First-principles data

With HISS, we obtain for the (10-10) surface of BaV<sub>2</sub>CoO<sub>8</sub> in #147 (13.4 Å film) a total magnetic moment per atom of 0.08 μ_B/atom. With HSE06 hybrid DFT, we obtain for Ga6Al2N3As5 in P1 a calculated HOMO-LUMO gap of 0.116 eV. Calculations on the (11-20) surface of ordered Cd<sub>0.5</sub>Zn<sub>0.5</sub>S<sub>0.75</sub>Te<sub>0.25</sub> in #160 (8.1 Å film) with r²SCAN+SOC (remark: doubtful: it includes the strain energy of another functional's geometry) yield a surface energy γ of 0.21 J/m^2. Calculations on As substituting for Te (next to 4 Ag and 2 Sb) in Ag3SbTe4 in C2/m (1 in 12) with PET-MAD-S 1.6 (machine-learned potential) yield a ΔE<sub>sub</sub> of 0.62 eV. Calculations on CaAuBi<sub>2</sub> in #129 with DFT (PBEsol) yield a lowest zone-center optical phonon frequency (negative if imaginary) of 27.21 cm-1. With SevenNet-l3i5 (machine-learned potential), we obtain for the (100) surface of YbFe<sub>4</sub>Ge<sub>2</sub> in #136 (3.5 Å film) a surface energy γ of 1.36 J/m^2. Calculations on the (11-20) surface of KScSe<sub>2</sub> in #166 (7.9 Å film) with HISS (remark: doubtful: it includes the strain energy of another functional's geometry) yield a surface energy γ of 0.52 J/m^2. Calculations on the (010) surface of Cs2CdAsH in P21/m (4.5 Å film) with HSE06 hybrid DFT yield a calculated lowest direct band-gap energy E<sub>dir</sub> of 1.811 eV. With r2SCAN meta-GGA, we obtain for the (100) surface of WRu<sub>4</sub>Al<sub>3</sub> in #139 (10.6 Å film) a density of states within about 0.2 eV of the Fermi energy of 0.510 states/eV per atom. Calculations on Hf<sub>2</sub>ZnIn in #123 with r2SCAN meta-GGA yield a formation enthalpy of -0.21 eV per atom. Calculations on neutral Hf<sub>Ge</sub> in HfGe<sub>3</sub>Si<sub>2</sub>N<sub>8</sub> in #160 (28-atom cell) with DFT (PBEsol) yield a calculated largest energy gap near the Fermi level of 1.709 eV and a calculated HOMO-LUMO gap of 1.709 eV. Calculations on wolframite-type scandium niobate in #13 with HSE06 hybrid DFT yield a lattice parameter a of 4.807 Å, a b lattice parameter of 5.678 Å and a c-axis lattice parameter of 5.082 Å. With PBEsol+DMFT, we obtain for YMnCrSi<sub>2</sub> in #119 a maximum dynamically screened moment of a d shell in the paramagnetic state of 2.612 Bohr magnetons and a max. d-shell μ<sub>inst</sub> of 3.129 Bohr magnetons. With OFR2, we obtain for a neutral interstitial O atom (O(i)) in trigonal NaSrRhF6 in P312 (27-atom supercell) (remark: doubtful) a calculated largest energy gap near the Fermi level of 0.624 eV. With r²SCAN+D3(BJ), we obtain for the (100) surface of LaAu<sub>2</sub>GaSi in #129 (4.3 Å film) a density of states within about 0.2 eV of the Fermi energy of 0.721 states/eV per atom. With DFT (PBEsol), we obtain for neutral Rh<sub>Co</sub> (next to 11 Co and 1 Rh) in RhCo<sub>8</sub> in #139 (27-atom cell) (remark: doubtful) a total spin moment m<sub>s</sub> of the cell of 39.55 Bohr magnetons. With MACE-MPA-0 (machine-learned potential), we obtain for Ca<sub>3</sub>Ni<sub>2</sub>Sn<sub>4</sub> in #12 a formation enthalpy of -0.52 eV per atom. Calculations on Se<sub>S</sub> in BaAgSF in #129 (1 in 8) with DFT-LDA yield a calculated largest energy gap near the Fermi level of 1.344 eV and a calculated HOMO-LUMO gap of 1.344 eV. Calculations on neutral Pt<sub>Ru</sub> in Ti<sub>2</sub>RuPt<sub>5</sub> in #55 (32-atom cell, from the pure elements) with DFT (PBEsol) yield an E<sub>f</sub> of -0.54 eV. With r²SCAN+rVV10, we obtain for the (110) surface of VNiGe in Pnma (7.7 Å film) a calculated VBM–CBM gap of 0.00 eV. With r2SCAN meta-GGA, we obtain for Sc4GeO8 in C2/m a formation enthalpy of -3.29 eV per atom. Calculations on Ba3Ag4In2 in C2/m with DFT (PBEsol) yield a formation enthalpy of -0.30 eV per atom. With optB88-vdW, we obtain for Y2Pd3AgAl4 in C222 a density of states within about 0.4 eV of the Fermi energy of 0.607 states/eV per atom. Calculations on neutral Al<sub>Sc</sub> in ScAlCl<sub>6</sub> in #146 (32-atom cell, from the pure elements) with r²SCAN+rVV10 (remark: doubtful: it includes the strain energy of another functional's geometry) yield an E<sub>f</sub> of 2.60 eV.